r2SCAN on HSE06 geometries run on monoclinic hafnia, scandium replacing hafnium, charge +1, spin 1, about C1 symmetry, nucleus: O with 2 Hf at 2.16 to 2.27 Å and 1 Sc at 2.19 Å, 2.72 Å from the atom with the most spin (remark: a lower, rearranged state exists) finished: C_Q(¹⁷O) = -10.7 MHz, Voronoi atomic spin population ρ = 0.701 electrons